Simulation summary

| formula | system | method | isotropic ¹³C hyperfine coupling a [MHz] | axial ¹³C hyperfine coupling b (A∥ = a + 2b) [MHz] | net spin on the atom (in its Voronoi cell) [electrons] |
|---|---|---|---|---|---|
| monoclinic hafnium oxide | C–Mg complex (CO–MgHf), charge +1, spin 1/2, on the O site with 3 Hf at a mean 2.08 Å, about C1 symmetry, nucleus: C with 2 O at 1.41 to 1.43 Å, 1 Mg at 2.16 Å and 2 Hf at 2.40 to 2.66 Å, part of the defect and with the most spin | PBEsol on HSE06 geometries | 57.2 | 60.2 | 0.542 |